Calculated properties

diamond cubic silicon, Au-Sb pair (Au_Si–Sb_Si), charge 0, spin 1, about C3v symmetry, nucleus: Sb with 3 Si at 2.52 to 2.53 Å and 1 Au at 2.62 Å, part of the defect, 2.62 Å from the atom with the most spin by r²SCAN on HSE06 geometries (remark: the ground state is unsure; rough, as it's sensitive to the k-mesh; the isotropic part lacks core polarization; in a test radical the isotropic part was over 25% off the all-electron value) -> isotropic ¹²¹Sb hyperfine coupling constant -75.0 MHz, anisotropic ¹²¹Sb hyperfine constant b (A∥ = a + 2b) -3.00 MHz